Calculated properties

DFT (PBEsol) run on W2GaSi3 [P4mm, No. 99] finished: elastic constant C33 = 443.7 GPa, elastic constant C44 = 205.2 GPa, Drude plasma energy (mean over directions) = 3.571 eV, Drude plasma energy (in the basal plane) = 4.113 eV, Drude plasma energy (along c) = 2.101 eV, resistivity times mean free path, ρλ (mean over directions) = 18.54 10⁻¹⁶ Ω m²
r2SCAN meta-GGA run on TaNiSi4 [R-3m, No. 166] finished: elastic constant C33 = 352.8 GPa, elastic constant C44 = 102.3 GPa, Poisson's ratio (Hill average) = 0.291, longitudinal speed of sound in a polycrystal = 6.364 km/s, transverse speed of sound in a polycrystal = 3.456 km/s, elastic Debye temperature = 468.4 K